Simulation summary

Crystal & Symmetry & System & Method & Remark & Result & measured \\
\hline
HfSn3S4Se4 & Pm, no. 6 & freestanding sheet, 1 layer & DFT-PBE & doubtful & E_vac − E_VBM 5.86 eV & - \\
Hf3WO8 & Cmmm & (010) surface, 3.5 Å film & DFT-PBE & - & D(E) averaged from about 0.2 eV below to about 0.2 eV above EF 0.221 states/eV per atom & - \\
Al4Hf3C6 & R-3m, no. 166 & neutral oxygen interstitial defect (O_i), 52-atom cell, from the pure elements & MACE-MPA-0 (machine-learned potential) & - & defect formation energy -1.39 eV & - \\
In4SbAs3 & P-43m, no. 215 & - & DFT-PBE & - & mean atomic volume 31.3 Å³ per atom & - \\
Na4HgP2 & R-3m, no. 166 & germanium dopant on a phosphorus site (Ge_P), 1 in 8 & LAK & doubtful: it includes the strain energy of another functional's geometry & substitution energy 1.90 eV & - \\
Ge5Si(010) surface & Imm2, no. 44 & 6.1 Å film, hydrogen-capped & DFT-r2SCAN & - & theoretical bandgap energy 1.65 eV & - \\
wurtzite HgTe(10-10) surface & P6_3mc, no. 186 & 12.0 Å film & DFT-PBE & - & E_vac − E_VBM 4.95 eV & HgTe (F-43m): ionisation energy 5.5 eV (photoelectric threshold) \\
InGa2PAs2 & Imm2 & (100) surface, 4.0 Å film & HSE06@PBE & - & theoretical smallest direct gap 2.153 eV & - \\